{"formula": "NbTaCa4P6", "sg": "#5", "xc": "r²SCAN", "first-shell ⟨d⟩ at the P site [Å]": 2.685}
{"formula": "HfHgLaP3", "sg": "#11", "xc": "r²SCAN", "first-shell ⟨d⟩ at the P site [Å]": 2.729}